DFT results

According to LDA on r2SCAN+rVV10 geometries, the Pd(110)/w-Al0.67Sc0.33N(0001)/Pd(110) capacitor in short circuit (tFE = 8 cation layers, ordered alloy (minority-cation zigzag chains), Pd (fcc) strained to the FE, abrupt interfaces, single domain) (remark: the same calculation in r2SCAN+rVV10 missed its lab check; the electrode is strained by up to 5.6%; an electrode reconstructed; includes any change in the interface's bonding) has an electron barrier change ΔΦn upon polarization switching (away from the electrode minus toward it) of 0.71 eV.

At the PBEsol on r2SCAN+rVV10 geometries level, a shorted capacitor of wurtzite Al0.67Sc0.33N (0001) on Pt(111) and under Zr-ended ZrN(111) (8 cation planes thick, ordered alloy with zigzag chains of the rarer cation, fcc Pt and rock-salt ZrN strained to fit the film, abrupt single-domain model, at the top electrode) (remark: the same calculation in r2SCAN+rVV10 missed its lab check; a band edge may be pinned at the Fermi level; includes any change in the interface's bonding) shows an electron barrier change ΔΦn upon polarization switching (away from the electrode minus toward it) of 0.56 eV.

At the LDA on r2SCAN+rVV10 geometries level, the Ni(111)/w-Al0.67Sc0.33N(0001)/Ni(111) capacitor in short circuit (tFE = 8 cation layers, ordered alloy (minority-cation zigzag chains), Ni (fcc) strained to the FE, abrupt interfaces, single domain) (remark: the same calculation in r2SCAN+rVV10 missed its lab check; includes any change in the interface's bonding) shows an electron barrier change ΔΦn upon polarization switching (away from the electrode minus toward it) of -0.09 eV.

According to PBEsol with a finer k-mesh on r2SCAN+rVV10 geometries, an orthorhombic (Pca2_1) ZrO2(001) ferroelectric capacitor with Ti-terminated TiN(111) electrodes at zero bias (8 cation planes thick, rock-salt TiN strained to fit the film, abrupt single-domain model, polarization counted from cubic fluorite, with 1/2 H added for each outermost cation at its top interface, at the bottom electrode) (remark: the same calculation in r2SCAN+rVV10 missed its lab check; a band edge is near the Fermi level in r2SCAN+rVV10, so carriers may spill into the film; electrons in the film probably pin an interface's barrier; includes any change in the interface's bonding) has an electron barrier change ΔΦn upon polarization switching (away from the electrode minus toward it) of 0.51 eV.